Crystal, Space group, System, Method, Remark, CBM depth below vacuum [eV]
Zr4S6TeSe, -, sheet, DFT-PBE, -, 5.17
ordered GeSe0.5Te0.5, "P21/m, #11", "freestanding sheet, 2 layers thick", vdW-DF-cx, "doubtful: the cells may differ in a second way, such as a distortion that only some of them made, so their differences needn't come from the stated change", 3.89
SnTiS4, "Cm, #8", "freestanding sheet, layer count 1", r2SCAN+rVV10, -, 6.38
Hf4TiZrS12, -, freestanding sheet, DFT (LDA), -, 5.70
MoSTe, -, "sheet, under +1% of biaxial strain in its plane", DFT-PBEsol, doubtful, 3.61
rucklidgeite (Bi2PbTe4), -, "freestanding sheet, layer count 1", DFT-PBE, -, 3.69
MoSSe, "P-3m1, #164", "freestanding sheet, 3 layers thick", PBE+D3(BJ), doubtful, 3.85
zinc blende aluminium phosphide, -, "(110) face, 11.6 Å thick film", r2SCAN+D3(BJ), -, 4.46
silicon nitride (Si3N4), -, "(0001) thin film, ca. 7 Å thick, outermost nitrogen exchanged for antimony", HSE06@PBE, -, 3.41
Si3GeSn2, "Imm2, #44", "(100) face, H-terminated 4.2 Å slab", RPBE, -, 3.43
rutile zinc difluoride, "P42/mnm, #136", "(110) face, 13.6 Å thick film", PBEsol+D3, -, 4.77
β-silver(I) telluride, "P21/c, #14", "(010) face, 4.4 Å thick film", DFT-PBEsol, -, 3.99